First-principles data

As measured, Ag2GeS3 (Cmc21) has a formation enthalpy of -198 kJ/mol (298 K, EMF). We ran PET-OMat-S (machine-learned potential) on Ag2GeS3 [Imm2] and found that its E_f is -0.22 eV per atom.
When Ba3Ca4 [I4/mmm, no. 139] is calculated with PET-MAD-S 1.6 (machine-learned potential) (remark: doubtful: it relaxed to a cell whose proportions differ from the given one's by over 8%), the E_f is 0.03 eV per atom.
We ran hybrid DFT (HSE06) on ordered Mg0.2Zn0.8Se [I-4, no. 82] and found that its E_f is -0.98 eV per atom.
When BiBr6Rh [C2, no. 5] is calculated with PET-OMat-S+D3(BJ) (machine-learned potential), the E_f is -0.84 eV per atom.